Simulation summary

Compound & Symmetry & System & Functional & Remark & Result \\
\hline
Zn2CuPd6 & Fmmm, no. 69 & (100) surface, slab thickness = 8.0 Å & SOGGA & doubtful & density of states within about 0.2 eV of the Fermi level 0.706 states/eV per atom \\
PtPd2Cu9 & P4/mmm & neutral Cu vacancy (site 2 of 4), 48-atom cell, from the pure elements & SevenNet-0 (machine-learned potential) & - & defect formation energy 0.95 eV \\
CrLaS3 & Pnma, no. 62 & (001) surface, slab thickness = 13.0 Å & r2SCAN+rVV10 & - & net moment 0.60 μB per atom \\
Al3NiRu4Ge2 & C2/m, no. 12 & - & DFT (PBEsol) & - & energy of formation -0.56 eV per atom \\